DFT results

| compound | system | method | remark | isotropic ²⁵Mg hyperfine coupling a [MHz] | axial ²⁵Mg hyperfine coupling b (A∥ = a + 2b) [MHz] |
|---|---|---|---|---|---|
| periclase (magnesium oxide) | Al on the Mg site complexed with a vacancy on the Mg sublattice, charge +1, spin 1, about C2v symmetry, nucleus: Mg with 6 O at 2.01 to 2.23 Å, 2.23 Å from the atom with the most spin, mean of 2 alike | r2SCAN on HSE06 geometries | the isotropic part lacks core polarization | 2.28 | -0.33 |